* α-cristobalite SiO2(101) slab bearing 4.9 single silanols (≡Si-OH) per square nanometer of surface, band of the rock of CH3 bonded to C (mixed with the rock of CH2 bonded to C and N; the highest in wavenumber of 3 such; one mode per cell) at the reacting site after the step O-H* + SiMe3(NEt2) → O-SiMe2(NEt2)* + CH4, 1.6 nm² per periodic cell: r2SCAN+rVV10 (remark: such values missed their lab check in r2SCAN+rVV10; the product may have lower forms) harmonic wavenumber 1208 cm-1
* the reaction Ir(MeCp)(cod)* → Ir(cyclo[C(CH2)CHCHCHCH])(cod)* + H* on Ir(211) precovered with 1.1 (MeCp) per nm², 1.82 nm² cell, cod: 1,5-cyclooctadiene: RPBE//rev-vdW-DF2 (remark: it binds differently on the clean surface) energy of the transition state less that on the clean surface, both relative to the gas 0.89 eV
* polar orthorhombic hafnium oxide [Pca21, #29], Sr_Hf, net spin moment: 1 μB for charge +1, 0 μB for charge 0: DFT-HSE06 (remark: the same atoms are lower as another defect) mass-weighted displacement ΔQ between the charge states (+1/0) 3.24 amu^½ Å, largest displacement of an atom between the charge states (+1/0) 0.26 Å
* bare alpha-Al2O3 (0001), Co atom (in C11H10Co2O5; bonded to 5 C and Co, and to Al of the surface) of the adsorbed product of the step CCTBA → CO* + C11H10Co2O5* (CCTBA dissociates at its Co-C bond), areal coverage of 0.73 per square nanometer: PBEsol ΔSCF on r2SCAN+rVV10 geometries (remark: not checked against measurements; the product may have lower forms; less sure for a transition metal in a compound) core-level Co 2p3/2 binding-energy shift (relative to Co bonded to 5 C and Co in gaseous CCTBA) -1.00 eV
* BAs (F-43m) with C replacing 1.56% of the As atoms (5.7×10²⁰ cm⁻³), without spin-orbit coupling, periodic arrangement of neutral dopant atoms, undoped bulk r2SCAN cell dimensions: LAK on r2SCAN geometries (remark: not checked against measurements) dopant scattering potential for holes (rms matrix element times cell volume, between states 0.57 Å⁻¹ apart and 0.35 eV from the band edge) 16 eV Å³
* AbC AbC-stacked parallel bilayer of ZnI2 with the CdI2 layer structure, stacking sequence read from the bottom up, capital letters denote anions: optB86b-vdW (remark: not checked against measurements) valence band maximum relative to the vacuum above -6.128 eV, conduction band minimum relative to the vacuum above -4.278 eV
* SiH3/WSi2(112) adsorption system (tetragonal phase, Si-terminated, 7.2 Si/nm² preadsorbed), slab cell with a surface area of 1.24 nm²: optB88-vdW//rev-vdW-DF2 (remark: the same calculation in rev-vdW-DF2 missed its lab check on clean surfaces; the surface itself rearranges; an adsorbed state may be short-lived) change in adsorption energy from the clean surface (positive if weaker) 0.16 eV
* zinc-blende GeSi [F-43m, #216], Cd_Si, ordered host, 1×10²⁰ defects per cm³ in charge state -2, excluding free-carrier scattering: PBEsol (partly with r2SCAN force constants) + T-matrix and Boltzmann transport (remark: the same calculation in r2SCAN missed its lab check on dopants that give free carriers; the real, disordered material conducts heat much less well) mean phonon-defect scattering rate from the mass change alone (0.5 THz) 0.017 ns⁻¹, mean phonon-defect scattering rate from the mass change alone (1 THz) 0.34 ns⁻¹, mean phonon-defect scattering rate from the mass change alone (1.5 THz) 3.0 ns⁻¹, mean phonon-defect scattering rate from the mass change alone (2 THz) 37 ns⁻¹, mean phonon-defect scattering rate from the mass change alone (3 THz) 28 ns⁻¹, mean phonon-defect scattering rate from the mass change alone (4 THz) 21 ns⁻¹
* reaction Hf(MeCp)2N* → Hf(MeCp)2* + N* on Hf/N-terminated HfN(100): rev-vdW-DF2 (remark: the barrier may be far too high, as the path may not begin at the reactant's lowest pose) Hf-N distance in the transition state (breaking bond) 3.15 Å, magnitude of the transition state's imaginary frequency (rigid slab) 33 cm-1, net Bader charge on the adsorbate in the transition state -1.24 e, zero-point correction to the forward barrier 0.07 eV
* cubic diamond (carbon), Au_C, charge -1, spin 1, about C3v symmetry, nucleus: Au with 6 C at 1.89 to 2.54 Å, part of the defect and with the most spin: PBEsol on HSE06 geometries net spin on the atom (in its Voronoi cell) 0.455 electrons
* ALD surface step H2* + F* → HF* + H* on Ru(0001) with 11.8 nm⁻² of preadsorbed F, slab cell with a surface area of 1.02 nm²: harmonic transition-state theory on RPBE//rev-vdW-DF2 (remark: an adsorbed state may be short-lived) log10 of the backward rate constant in s⁻¹ (300 °C, per site at unit coverages) -5.0
* inverse spinel zinc orthostannate [P4122, #91], Sr_Zn, Wyckoff 4c, CN = 4 (O), d_avg = 1.99 Å: r2SCAN with HSE06 band edges + a polaron self-interaction correction (remark: may be too deep; the host's gap may be too narrow) transition level above valence band (+1/0) 0.59 eV, transition level below conduction band (+1/0) 2.68 eV
* unmodified aluminum (111), ordered monolayer of the amine C18H39N (R-NH2 → RNH2*, R = octadecyl), grafting density 4.84 molecules/nm², 1 per simulation cell: r2SCAN+rVV10 on rev-vdW-DF2 geometries (remark: not checked against measurements) work function of the uncoated surface 4.21 eV
* solid Cu(C8H23Si3)(C11H20N2) (C8H23Si3 has SMILES CC[Si-]([Si](C)(C)C)[Si](C)(C)C, C11H20N2 has SMILES CC(C)(C)n1[c-][n+](C(C)(C)C)cc1), molecular crystal, space group P-1, 2 formula units per primitive cell: rev-vdW-DF2 (remark: this method missed its lab check on differences between like compounds; this functional's sublimation energies depend on the pseudopotentials) static sublimation energy (no vibrations) 153.1 kJ/mol, sublimation enthalpy at 298 K 149.0 kJ/mol, energy to separate the crystal into unrelaxed molecules 161.2 kJ/mol, energy change of a free molecule on relaxing from its shape in the crystal -8.1 kJ/mol
* silylation channel of the gas-phase RuCl4 + SiHCl3 reaction leading to Ru(SiCl3)Cl3 + HCl: ωB97X-D3(BJ) Ru-Si distance (new bond in the first product) 2.26 Å, Ru-Si Mayer bond order (new bond in the first product) 1.07, Hirshfeld charge on the Ru in the first product 0.36 e, H-Cl distance (new bond in the second product) 1.28 Å, H-Cl Mayer bond order (new bond in the second product) 0.99
* Si2N2O [Cmc21], Mn on Si's site, charge -1, spin 2, about C1 symmetry, nucleus: N with 2 Si at 1.67 Å and 1 Mn at 1.96 Å, 1.96 Å from the atom with the most spin: r2SCAN on HSE06 geometries (remark: in a test radical the isotropic part was over 25% off the all-electron value) isotropic ¹⁴N hyperfine coupling a 4.81 MHz, axial ¹⁴N hyperfine coupling b (A∥ = a + 2b) 0.60 MHz